Calculated properties

rev-vdW-DF2 gives a bilayer of WSSe (Se-W-S from the bottom) on MoSSe (Se-Mo-S from the bottom) in AbA CbC stacking (stacking written from the bottom layer up, anion sites capitalized, lattice mismatch fully accommodated by strain) (remark: not checked against measurements) a valence band edge referenced to the upper vacuum level of -5.975 eV and an E_CBM w.r.t. the vacuum above the top surface of -5.182 eV.
r2SCAN + Boltzmann transport with a constant relaxation time predicts that β-MoNi4 (at the r2SCAN equilibrium geometry) (remark: this method missed its lab check on Hall coefficients for a constant mean free path) has an ordinary Hall effect (OHE) coefficient in a weak a-axis magnetic field at 295 K (negative for electrons) of 3.28 ×10⁻¹⁰ m³/C, an ordinary Hall resistivity per unit field ρH/B at 295 K for weak B along c (negative for electron-like conduction) of 0.860 ×10⁻¹⁰ m³/C and an ordinary RH at 295 K (low-field limit, directional average, negative if electron-like) of 2.48 ×10⁻¹⁰ m³/C.
r2SCAN+rVV10 predicts that the etch step (*O)3Si(OH) + HF(g) → (*O)2SiF(OH) + *OH (HF breaking the Si-O back bond, with a neighbouring group of the surface as the proton's relay) on amorphous SiO2 with an OH coverage of 4.1 nm⁻² (initial Si site coordination: 4 O at 1.60/1.63/1.64/1.64 Å, A_cell = 1.45 nm²) (remark: one patch of a glass that a learned potential made; one site of one small amorphous model; the surface is metastable, as it has a lower form) has a zero-point correction to the adsorption energy before reaction of 0.08 eV.
scalar-relativistic PBE0 predicts that the isolated neutral Ba–La diatomic system (lowest state found, referenced to the free atoms) (remark: not checked against measurements) has an interaction energy at a separation of 0.8 Å of 794.6 eV, an interaction energy at a separation of 0.9 Å of 509.5 eV, an interaction energy at a separation of 1 Å of 340.1 eV, an interaction energy at a separation of 1.1 Å of 235.8 eV, an interaction energy at a separation of 1.2 Å of 167.5 eV and an interaction energy at a separation of 1.3 Å of 120.1 eV.
r2SCAN+rVV10 predicts that SiH2I2 adsorbed on the clean anatase TiO2(101) surface (intact molecule, surface coverage 0.86 nm^-2) (remark: at best metastable, as a reacted form is lower in r2SCAN+rVV10) has a distortion energy of the surface on adsorption of 0.05 eV, a deformation energy of the adsorbate of 0.01 eV, an E_int between the deformed adsorbate and surface of -0.95 eV, a non-local van der Waals contribution to the adsorption energy of -0.43 eV, an adsorption ΔZPE of 0.01 eV and a top harmonic vibrational wavenumber of the adsorbate of 2284 cm-1.
B3LYP-D4/C-PCM with no outer waters gives [Zn(C6H4O2)(OH)(H2O)]⁻ dissolved in water (distorted tetrahedral, singlet, ligand bound by 2 phenolic O; ligand, in any protonation state: catecholate) a max. harmonic vib. freq. of 3823 cm-1.
r²SCAN gives an In atom (bonded to 5 O; 3.88 Å from the defect) at an O vacancy (charge 0; the missing O was bonded to 3 In; nearest metals In at 1.3 Å, In at 1.9 Å, In at 2.5 Å, In at 3.6 Å and In at 3.6 Å) in non-crystalline In–Ga–Zn oxide with [In]:[Ga]:[Zn] = 10:1:1 (remark: not checked against measurements; a learned potential made the glass; includes a lasting rearrangement of the glass; with the core hole its sign may differ) an In 1s binding energy shift without final-state effects, relative to the In average in the defect-free film of 0.38 eV and a defect-induced initial-state shift in the In 1s binding energy of the same atom of -0.06 eV.
HISS gives a zirconium vacancy in Hf1 O4 Zr1 (Pc, #7) (μ_tot(q = -2) = 0 μB, μ_tot(q = -3) = 1 μB, q = -2 in a metastable atomic configuration) (remark: one charge is never the lowest (negative U); this method missed its lab check) a (2-/3-) defect level above the top of the valence band of 2.25 eV and a (2-/3-) defect level below the bottom of the conduction band of 4.25 eV.